When an iron–vacancy defect pair (FeGa–VGa) in wurtzite GaN [P6$_3$mc, no. 186] (charge -3, spin 5/2, about C1 symmetry, nucleus: Ga with 4 N at 1.92 to 1.96 Å, 3.2 Å from the atom with the most spin, the lower in isotropic coupling's size of 2 such) is calculated with HSE06, the C$_Q$(⁶⁹Ga) is -8.46 MHz, the η$_{EFG}$ is 0.38, the net spin within the atom's Voronoi cell is 0.008 electrons, the l = 0 projected spin population in the atom's PAW sphere is 0.002 electrons, the p-orbital spin population in the atom's PAW sphere is 0.005 electrons and the d-orbital spin population in the atom's PAW sphere is 0.003 electrons. We ran PBEsol on HSE06 geometries on interstitial N in β-Ga2O3 [C2/m] (charge +2, spin 1/2, about C1 symmetry, nucleus: Ga with 6 O at 1.89 to 2.21 Å, 2.78 Å from the atom with the most spin) and found that its C$_Q$(⁶⁹Ga) is 19.0 MHz and its net spin within the atom's Voronoi cell is 0.007 electrons. We ran r2SCAN on HSE06 geometries on a lithium substitutional on zinc (LiZn) in Ga1 In1 O4 Zn1 [P2/m, no. 10] (Ga and Zn ordered in rows, charge +1, spin 1, about C1 symmetry, nucleus: Ga with 5 O at 1.87 to 2.13 Å, 1.91 Å from the atom with the most spin) and found that its C$_Q$(⁶⁹Ga) is -13.0 MHz and its net spin within the atom's Voronoi cell is -0.011 electrons.